First-principles data

rigid-ion Morse (force field) run on ZnLi2SiGeO6 (space group P2) finished: mean atomic volume = 13.7 Å³ per atom
optB88-vdW run on fluorite-type CoSi2 (space group Fm-3m), In substituting for Si, 1 in 16 finished: DOS within ~0.4 eV of EF = 0.391 states/eV per atom
LDA run on Al3GaTe2SeS, sheet (remark: doubtful: it includes the strain energy of another functional's geometry) finished: formation enthalpy = -0.45 eV atom⁻¹
r2SCAN run on HgKAs (space group P63/mmc), neutral vacancy on the As sublattice, 24-atom simulation cell, with respect to the elemental phases finished: formation energy E_f = 1.54 eV
PBEsol run on MnP-type platinum silicide finished: DOS within ~0.2 eV of EF = 0.246 states/eV per atom
LAK run on ZrWSi (space group P-62m) finished: DOS within ~0.4 eV of EF = 0.787 states/eV per atom
PBE0@PBE run on AlNO4 (100) (space group P21), 11.6 Å slab finished: computed band gap = 4.67 eV
PBEsol run on 2H-indium arsenide, neutral Ar interstitial, As-rich environment, 36 atoms per supercell finished: formation energy E_f = 2.17 eV
PBEsol run on lonsdaleite germanium (0001), hydrogen-terminated film, 13.2 Å thick finished: ionisation energy = 4.21 eV
PBE run on CdZn2S3 (100) (space group Cmc21), 5.9 Å slab finished: EA = 3.82 eV
PBE run on hexagonal close-packed silver (0001), 9.5 Å slab finished: work function Φ = 4.51 eV [measured: Ag (Fm-3m): work function 4.7 eV (clean surface)]
optB86b-vdW run on In2MoWAs2 (space group C2/m) (remark: doubtful: it includes the strain energy of another functional's geometry) finished: formation enthalpy = 0.26 eV atom⁻¹